{"compound": "Y3Si", "space_group": "Pnma, orthorhombic", "system": "(010) surface, 13.6 Å thick layer", "method": "hybrid DFT (HSE06)", "work function [eV]": 3.1}